First-principles data

formula & space group & case & functional & remark & result \\
\hline
interstitial O in amorphous In-Zn oxide (In:Zn = 2:1) & - & at a site where it rests at charge 0 as a peroxide ion, with O bonded to In at 2.20 Å, In at 2.26 Å, and O bonded to In at 2.18 Å, In at 2.26 Å, In at 2.31 Å & DD-PBE0 & a learned potential made the glass; not checked against measurements, and a related check on crystals missed; one site in one model & (0/2−) CTL below the CBM 0.60 eV; (0/2−) CTL above the VBM 1.86 eV \\
zincite (zinc oxide) & - & N incorporated on the O sublattice, net spin 2 μB at charge +3 and 1 μB at charge +2 & HSE06 & one charge is never the lowest (negative U) & (3+/2+) CTL above the VBM 0.72 eV; (3+/2+) CTL below the CBM 1.82 eV \\
[SbCl₂(OH)₃]²⁻ in aqueous solution & - & roughly square pyramidal, singlet & ωB97M-V/SMD//B3LYP-D4 with no outer waters & - & q_IAO(Sb) 1.50 e; average net charge per Cl ligand from IAO population analysis -0.85 e; IAO group charge averaged over the hydroxide ligands -0.60 e; q_IAO(most positive H) 0.376 e \\
Ti in the Σ7 (0001) twist grain boundary of HCP Ru & - & one solute atom per 1.33 nm² & RPBE & the same calculation in r2SCAN missed its lab check & E_seg,min (from a bulk Ru substitutional site, negative if bound) -0.34 eV \\
calcium copper germanide (CaCu₂Ge₂) & #139 & r2SCAN structure & HSE06 + Boltzmann transport with a constant mean free path & the same calculation in r2SCAN missed its lab check & initial slope dρ_H/dB of the ordinary Hall resistivity for B ∥ a at 295 K (negative if electron-like) 1.40 ×10⁻¹⁰ m³/C; weak-field ordinary Hall constant at 295 K for a c-axis field (positive if hole-like) 0.063 ×10⁻¹⁰ m³/C; directionally averaged low-field Hall coefficient R0 at T = 295 K 0.951 ×10⁻¹⁰ m³/C \\
an adlayer of acac on Al/Sc-terminated Al3Sc(111) & - & 2.03 nm² cell, acac: acetylacetonate & rev-vdW-DF2 & not checked against measurements & average formation energy per adsorbate at a coverage of 3.9 nm⁻², relative to gas-phase CH₄, H₂O and H₂ 3.62 eV \\
rhodium silicide & #198 & shear displacement by [010] across the (001) plane, between atomic planes 1.43 Å apart & r2SCAN & not checked against measurements & unstable stacking energy, atoms relaxed only perpendicular to the fault plane 1113 mJ/m²; normalized displacement at the GSFE curve maximum, with atoms relaxed only normal to the fault plane 0.28; τ_max (relaxed only along the normal) 14.65 GPa \\
gaseous Ir(N2) & - & name: (dinitrogen)iridium & B2GP-PLYP-D3(BJ)//ωB97X-D3(BJ) & not checked against measurements; includes a large, rough spin-orbit shift; a ground state's spin is unsure & adiabatic electron affinity 1.46 eV; vertical detachment energy (VDE) of the anion 1.42 eV \\
an isolated pair of neutral B and Cd atoms & - & lowest electronic state found, relative to the separate atoms & scalar-relativistic PBE0 & not checked against measurements & interaction energy at a separation of 1.5 Å 5.181 eV; interaction energy at a separation of 1.6 Å 3.324 eV; interaction energy at a separation of 1.8 Å 1.036 eV; interaction energy at a separation of 2 Å 0.016 eV; interaction energy at a separation of 2.2 Å -0.373 eV \\
oxidation of the Si–Ge bond in the SiGe cluster model Si(GeH₃)₂F-GeH₃ by H₂O₂ in aqueous solution & - & 3 further explicit waters, etchant at 1 mol/L, multistep oxidation & ωB97M-V/SMD//B3LYP-D4 & this method missed its lab check & ΔG of the reactant complex vs. separated reactants (25 °C) 25.3 kJ/mol; ΔG of the adduct intermediate with respect to the separate reactants at 25 °C 53.3 kJ/mol; G(TS2) − G(separated reactants) at 25 °C (TS2: Ge–O formation, Si–Ge and O–O cleavage) 89.3 kJ/mol; relative Gibbs energy of the post-reaction complex (25 °C, separated reactants as zero) -423.1 kJ/mol \\
Mg-doped wurtzite ZnO with Mg on 33.3% of cation sites & - & stress-free, one quasi-random Zn32Mg16O48 cell & HSE06 on r2SCAN+rVV10 geometries & this method missed its lab check & calculated band-gap energy (counting any defect levels) 3.34 eV \\
clean (111) surface of copper & - & reaction Mo(NtBu)2(NMe2)2 → C12H29MoN4* + H* (by C-H scission; Mo(NtBu)2(NMe2)2 = bis(tert-butylimido)bis(dimethylamido)molybdenum), 1.48 nm² cell & r2SCAN+rVV10 & - & C–H separation at the saddle point for the bond that breaks 1.75 Å; lower bound on the imaginary frequency of the transition state 747 cm^-1 \\
a-Al₂O₃ slab with 7.2 surface OH per nm² & - & MoO2Cl2 adsorbed on a full inhibitor layer of isopropanol (bound by iPrOH + OH* → C3H7O* + H2O; 3.6 per nm²), less one molecule per cell,, 1.11 nm² cell, gas at 10 Pa & transition-state theory on r2SCAN+rVV10 & not checked against measurements; one patch of a glass that a learned potential made; the slab has a lower form; with estimated vibrations & log10 of the fractional coverage of physisorbed or chemisorbed intact molecules in equilibrium with the gas at 400 °C, not counting reactions -4.4 \\
zinc blende AlN with Ge on 18.8% of the cation sites and compensating vacancies on 6.25% of the cation sites & - & stress-free, one quasi-random Al36Ge9N48 cell & r2SCAN & not checked against measurements & a-axis lattice constant 4.387 Å \\
magnesium and silicon co-doped GaN, hexagonal BN-like polymorph with planarity enforced, 4.17% and 4.17% of cation sites respectively & - & stress-free, one quasi-random Ga44Mg2Si2N48 cell & HSE06 on r2SCAN+rVV10 geometries & not checked against measurements & ΔE_VBM with respect to the wurtzite phase (aligned at anion sites) 0.50 eV; ΔEc relative to wurtzite (anion-aligned) -0.03 eV \\
isolated As⁰–Te⁰ atom pair & - & lowest electronic state found, classical scattering by the repulsive part of the potential, by centre-of-mass energy & scalar-relativistic Hartree-Fock & not checked against measurements & diffusion cross section at 100 eV 4.97 Å²; diffusion cross section at 300 eV 3.09 Å²; diffusion cross section at 1000 eV 1.72 Å²; diffusion cross section at 3000 eV 0.897 Å² \\